According to r2SCAN, the (110) surface of bcc Fe (Im-3m) (9.9 Å film) has a surface energy γ of 2.54 J/m². As measured, Fe (bcc, Im-3m) has a mean surface energy of 2.1 J/m².
At the r2SCAN level, a (100)-oriented surface of ordered AlP0.6Sb0.4 (Imm2, orthorhombic) (6.1 Å thick film) shows a surface energy γ of 0.84 J/m².
According to HSE06, a (100)-oriented surface of SiV5 (Cmmm, orthorhombic) (4.1 Å thick film) (remark: doubtful: it includes the strain energy of another functional's geometry) has a surface energy γ of 2.59 J/m².
According to PBEsol, a (10-10)-oriented surface of PbYbZn (P63mc, hexagonal) (12.2 Å thick film) has a surface energy γ of 1.07 J/m².
At the PBEsol level, a (001)-oriented surface of La2N2Pt (I4/mmm, tetragonal) (12.6 Å thick film) shows a surface energy γ of 1.45 J/m².
According to r2SCAN, a (11-20)-oriented surface of CuGaMn (P-6m2, hexagonal) (8.1 Å thick film) (remark: doubtful: it includes the strain energy of another functional's geometry) has a surface energy γ of 1.45 J/m².
According to GAM, a (010)-oriented surface of CuGaZr (Pnma, orthorhombic) (4.1 Å thick film) (remark: doubtful: it includes the strain energy of another functional's geometry) has a surface energy γ of 1.68 J/m².
According to PET-OMAD-S (machine-learned potential), a (010)-oriented surface of ordered In0.4Al0.6P0.6As0.4 (Cm, monoclinic) (6.1 Å thick film) has a surface energy γ of 0.80 J/m².
According to PBEsol, a (11-20)-oriented surface of CaHPZn (R-3m, rhombohedral) (6.0 Å thick film) has a surface energy γ of 0.85 J/m².
According to rev-vdW-DF2, the (110) surface of SrMg4 (I4/m) (20.3 Å film) (remark: doubtful: it includes the strain energy of another functional's geometry) has a surface energy γ of 0.64 J/m².
At the PBEsol level, a (001)-oriented surface of Bi4Ti (C2/c, monoclinic) (6.8 Å thick film) (remark: doubtful: the cells may differ in a second way, such as a distortion that only some of them made, so their differences needn't come from the stated change) shows a surface energy γ of 0.33 J/m².
At the BEEF-vdW level, a (001)-oriented surface of YZn3 (Pnma, orthorhombic) (9.9 Å thick film) (remark: doubtful: it includes the strain energy of another functional's geometry) shows a surface energy γ of 1.21 J/m².